| Formula | Symmetry | Case | Theory | Remark | Result |
|---|---|---|---|---|---|
| Hf3ZrAu4In2 | Amm2 | - | DFT (PBEsol) | - | formation enthalpy -0.53 eV/atom |
| (11-20)-oriented AlZnSrBa surface | No. 160 | 8.9 Å thick film | DFT (PBEsol) | - | workfunction 2.90 eV |
| (11-20)-oriented Co3Fe surface | No. 166 | 3.7 Å thick film | PBEsol+SOC | - | magnetization M 2.03 μ_B/atom |
| TiS2I2 | No. 12 | free-standing 2D crystal, 3 layers thick | HSE06+D3 | - | calculated minimum direct band gap 1.828 eV |
| Au3PdZr2 | No. 99 | neutral B_{i}, 24-atom simulation cell | DFT (PBEsol) | - | near-Fermi-level density of states (DOS, window half-width ≈ 0.4 eV) 0.438 states/eV per atom |
| (100)-oriented In3MgBa surface | No. 119 | 7.2 Å thick film | mTASK | - | workfunction 3.14 eV |
| Pt4Ti3Si4 | No. 12 | As_{Si} (next to 6 Pt and 3 Ti), substituted fraction x = 1/12 | optPBE-vdW | - | near-Fermi-level density of states (DOS, window half-width ≈ 0.4 eV) 0.572 states/eV per atom |
| Cr2CaSe4 | No. 10 | substitutional vanadium impurity at the Cr site (site 2 of 2), substituted fraction x = 1/8 | r2SCAN+rVV10 | - | net μ_spin per cell 23 Bohr magnetons; maximum local spin moment 3.091 Bohr magnetons |
| Fe4CoPd2Cu | P4/mmm | - | DFT (r2SCAN) | - | near-Fermi-level density of states (DOS, window half-width ≈ 0.4 eV) 0.782 states/eV per atom; spin polarization P close to the Fermi level -66.31 %; maximum local spin moment 2.984 Bohr magnetons |
| Fe2ZrSr3O9 | No. 164 | neutral V_{Fe}, 45-atom simulation cell | DFT (PBEsol) | - | near-Fermi-level density of states (DOS, window half-width ≈ 0.4 eV) 0.179 states/eV per atom; spin polarization P close to the Fermi level -63.96 %; net μ_spin per cell 14 Bohr magnetons; maximum local spin moment 2.066 Bohr magnetons |
| (001)-oriented Ag2Te3 surface | No. 71 | 9.9 Å thick film | DFT (r2SCAN) | - | surface energy 0.16 J m⁻² |
| CuCd2MgO4 | No. 65 | - | DFT (r2SCAN) | doubtful: the cell and its end members may not have kept one structure | formation energy referenced to the Cmmm phases of MgCd3O4 and MgCu3O4 51.89 meV/atom |
| TaHfS2Se2 | No. 12 | free-standing 2D crystal, 2 layers thick | rVV10 | - | cleavage energy 0.45 J m⁻² |
| Sc2MgCSb | No. 10 | Si_{C}, substituted fraction x = 1/6 | OFR2 | - | near-Fermi-level density of states (DOS, window half-width ≈ 0.4 eV) 0.514 states/eV per atom |
| SnZrO4 | No. 109 | - | evGW0@r2SCAN | - | calculated energy band gap 4.32 eV |
| AlPt3 | No. 140 | Na_{Al}, substituted fraction x = 1/8 | DFT (r2SCAN) | - | a 5.517 Å; lattice constant c 7.778 Å; ⟨d_NN⟩ (dopant site, 12-fold coordination) 2.807 Å; ΔV/V (per-atom volumes) 0.307 % |
| Ir5Co3Ru4 | No. 5 | - | DFT (r2SCAN) | - | magnetization M 0.37 μ_B/atom |
| PdNiGa2V12 | No. 202 | - | DFT (r2SCAN) | - | near-Fermi-level density of states (DOS, window half-width ≈ 0.4 eV) 1.102 states/eV per atom; spin polarization P close to the Fermi level 14.41 %; maximum local spin moment 0.471 Bohr magnetons; formation energy referenced to the Pm-3 phases of V6GaNi and V6GaPd -7.766 meV/atom |
| (100)-oriented Fe2Sr2OSe2F2 surface | No. 139 | 6.0 Å thick film | DFT (r2SCAN) | - | magnetization M 0.89 μ_B/atom |
| AgYCaSrSe4 | No. 10 | - | SCAN | - | atomic volume 26.2 A^3/atom |
| (110)-oriented AgAu4Ni surface | No. 123 | 8.1 Å thick film | DFT-LDA | - | near-Fermi-level density of states (DOS, window half-width ≈ 0.2 eV) 0.784 states/eV per atom |
| Os2Mo2V3Ta | No. 224 | - | OFR2 | doubtful: it includes the strain energy of another functional's geometry | formation enthalpy -0.32 eV/atom |
| Al2ScLaO6 | No. 123 | - | DFT (r2SCAN) | - | formation energy referenced to the Pm-3m phases of LaAlO3 and ScAlO3 16.86 meV/atom |
| (010)-oriented Rh2O3(II)-type gallium sesquioxide surface | - | 7.5 Å thick film | r2SCAN+D3(BJ)-ATM | - | IP 6.84 eV |
| Ga2ZnBa8 | No. 2 | - | hybrid DFT (HSE06) | - | near-Fermi-level density of states (DOS, window half-width ≈ 0.4 eV) 0.825 states/eV per atom |
| Sc3HfCu2 | P4/mmm | (110) surface, 6.8 Å film | vdW-DF | - | workfunction 2.87 eV |
| langasite-type Sr3Fe3Si2NbO14 | - | In_{Si}, substituted fraction x = 1/6 | optB86b-vdW+U | not the ground state | net μ_spin per cell 44 Bohr magnetons; maximum local spin moment 4.307 Bohr magnetons |
| ZnLiNaO2 | No. 156 | Cu_{Zn}, substituted fraction x = 1/9 | CAM-B3LYP | doubtful | calculated width of the largest electronic gap close to E_F 6.064 eV |
| MgAu5Cu4 | P4/mmm | neutral Mg vacancy, 40-atom cell | DFT (PBEsol) | - | near-Fermi-level density of states (DOS, window half-width ≈ 0.4 eV) 0.300 states/eV per atom |
| (101)-oriented Sn2Pd4Ca surface | No. 140 | 5.8 Å thick film | DFT (PBEsol) | - | surface energy 1.15 J m⁻² |
| GaIn7Se8 | No. 160 | free-standing 2D crystal, 2 layers thick | rev-vdW-DF2 | doubtful | electron affinity χ 4.86 eV |
| Sn2Ge3 | No. 5 | Si_{Sn} (next to 2 Ge and 2 Sn), substituted fraction x = 1/12 | DFT (r2SCAN) | - | a 13.41 Å; lattice parameter b 6.002 Å; lattice constant c 9.461 Å; ⟨d_NN⟩ (dopant site, 4-fold coordination) 2.546 Å; ΔV/V (per-atom volumes) -1.860 % |